First-principles data

Ti2VMo2 [R-3m] by r²SCAN -> lowest zone-center optical phonon frequency (negative if imaginary) 180.2 cm-1